First-principles data

crystal	space group	method	first-step H<sub>2</sub> uptake by mass [%]
Zr<sub>6</sub>SiSb<sub>2</sub>	#189	r²SCAN	0.49